DFT results

AM05 run on MnPt3Cu (space group Cmcm, #63) (remark: not the ground state) finished: density of states within about 0.2 eV of the Fermi energy = 0.838 states/eV per atom, spin polarization ratio near the Fermi energy = 41.67 %, largest single-site spin moment (m_max) = 3.581 Bohr magnetons
r²SCAN run on YZrP2 (space group R-3m), (11-20) surface, 13.3 Å film finished: density of states within about 0.2 eV of the Fermi energy = 0.436 states/eV per atom
GGA-PBEsol run on La2PtPd2 (space group Immm, #71), (100) slab, 12.4 Å film (remark: doubtful) finished: density of states within about 0.2 eV of the Fermi energy = 0.540 states/eV per atom
DFT-LDA run on fcc Ir (space group Fm-3m, #225), (311) slab, 10.4 Å film finished: density of states within about 0.2 eV of the Fermi energy = 1.143 states/eV per atom